| Compound | Case | Method | Remark | Initial-state O 1s binding energy relative to the average for oxygen in the defect-free film [eV] | Initial-state oxygen 1s core-electron binding energy minus that of the same atom without the defect [eV] |
|---|---|---|---|---|---|
| amorphous multicomponent oxide with In, Ga and Zn cations in a mole ratio of 4:2:3 | O atom (bonded to 1 In, 1 Ga and 2 Zn; 2.70 Å from the defect) at interstitial H (charge -1; as H on metal; nearest metals In at 1.8 Å, In at 2.1 Å, Zn at 2.5 Å, Ga at 2.5 Å and Zn at 3.2 Å) | r2SCAN | not checked against measurements; a learned potential made the glass; usually not the lowest form at this charge; without the cell's charged background, about 0.2 eV higher per unit of positive charge; with the core hole its sign may differ | 0.18 | -0.06 |